Computed values

PBEsol on r²SCAN+rVV10 geometries predicts that V_O at the 180° (010) DW in polar o-phase Hf$_{0.5}$Zr$_{0.5}$O$_{2}$ (Pca2_1) (with the tetragonal pattern reversed and the polar layers in register, which is locally Pbca, cations ordered in planes that alternate along c, at +1% biaxial strain across the polar axis, charge 0, defect at (0.25, 0.25, 0.25) of the non-polar parent's cell, 4-fold O site, one defect per 53 Å² of wall) (remark: not checked against measurements) has a defect-to-DW binding energy (positive means attraction) of 0.016 eV and an abs(E$_{domain}$ 1 − E$_{domain}$ 2) of the defect of 0.023 eV.